First-principles data

FeTi₂Ge₂ in P4/mbm by DFT-LDA => net magnetic moment μ 0.18 μB/atom
PbSnMgTe₃ in C2/m, C2 configuration, 57% heteroatomic pairs by r²SCAN (remark: doubtful: a label or description may not fit the structure that was computed) => ΔHf -0.56 eV atom⁻¹
Sc₅InTe₄ in I4/m, 0.5 GPa by DFT-LDA => electronic density of states near the Fermi level (within about 0.2 eV) 0.527 states/eV per atom
VPd₇ in I4/mmm by OFR2 => electronic density of states near the Fermi level (within about 0.2 eV) 0.973 states/eV per atom
TiWV2C4 in C2/m by BEEF-vdW => ΔHf -0.45 eV atom⁻¹
Na4MgSi2Se6 in C2, -1% uniaxial strain along [100] by GGA-PBEsol (remark: doubtful) => mh* (harmonic average over directions) 1.177 m_0
GaBi in Pm3̄m by DFT-LDA => ΔHf 0.11 eV atom⁻¹
Gd₃In₅O₁₂ in Ia3̄d by r²SCAN => maximum local spin moment 6.954 μ_B, Poisson's ratio from the Hill-averaged bulk and shear moduli 0.322, speed of sound (longitudinal, polycrystalline) 5.435 km/s, shear sound speed (polycrystalline) 2.785 km/s, Debye temperature from elastic constants 385.2 K
RbCuMnTe2 in I-4m2, +2.4% uniaxial strain along [001] by GGA-PBEsol => net magnetic moment μ 1.00 μB/atom
Ge₄SeTe₃ in Pmc2₁, ε_biax = +3% in the (001) plane by evGW0@r²SCAN => theoretical Eg^dir 0.677 eV
Sr2Cu2HgO2Se2 in I4/mmm by r²SCAN => electronic density of states near the Fermi level (within about 0.2 eV) 0.050 states/eV per atom
Y₄IrTe₃ in I4/mmm by r²SCAN => volume 28.0 Å³ per atom